{"formula": "Na₅BiO₅", "sg": "C2/m, monoclinic", "xc": "DFT (r2SCAN)", "average electron effective mass [m0]": 0.44}
{"formula": "YCuS₂", "sg": "P3m1, trigonal", "xc": "DFT (r2SCAN)", "average electron effective mass [m0]": 0.83}
{"formula": "PdIBr", "sg": "Pc, monoclinic", "xc": "r2SCAN+rVV10", "average electron effective mass [m0]": 0.50}
{"formula": "Cd₂Ge₃O₈", "sg": "C2/m, monoclinic", "xc": "DFT (r2SCAN)", "average electron effective mass [m0]": 0.27}
{"formula": "alpha-Zr₂N₂S", "xc": "DFT (r2SCAN)", "average electron effective mass [m0]": 0.44}
{"formula": "SnI₂", "sg": "Pnma, orthorhombic", "xc": "r2SCAN+rVV10", "average electron effective mass [m0]": 0.45}
{"formula": "chalcopyrite AgGaSe₂", "xc": "r2SCAN+D4", "average electron effective mass [m0]": 0.11}
{"formula": "Ba3Ag2Te4", "sg": "Cm", "xc": "r2SCAN+rVV10", "average electron effective mass [m0]": 0.35}
{"formula": "YGeSbO₆", "sg": "Cm, monoclinic", "xc": "DFT (r2SCAN)", "average electron effective mass [m0]": 0.42}
{"formula": "CaY₂Te₂Br₄", "sg": "C2/m, monoclinic", "xc": "r2SCAN+rVV10", "average electron effective mass [m0]": 0.80}
{"formula": "Sr₂Cu₂CoO₂Se₂", "sg": "I4/mmm, tetragonal", "xc": "DFT (r2SCAN)", "average electron effective mass [m0]": 0.98}
{"formula": "NaGeAs", "sg": "P6₃mc, hexagonal", "xc": "r2SCAN+rVV10", "average electron effective mass [m0]": 0.26}
{"formula": "Sc₃Ga₅O₁₂", "sg": "Ia3̄d, cubic", "xc": "DFT (r2SCAN)", "average electron effective mass [m0]": 0.89}
{"formula": "NaMnCrBr₆", "sg": "P312, trigonal", "xc": "r2SCAN+U+rVV10", "average electron effective mass [m0]": 1.42}
{"formula": "K₂BaSbH", "sg": "P4/mmm, tetragonal", "xc": "DFT (r2SCAN)", "average electron effective mass [m0]": 0.44}
{"formula": "CaCd₂TeO₆", "sg": "P2₁/c, monoclinic", "xc": "DFT (r2SCAN)", "average electron effective mass [m0]": 0.31}